Calculated properties

crystal  symmetry  functional  energy of formation [eV per atom]
tetragonal Zn4SeTe3  P4/mmm  PBEsol  -0.20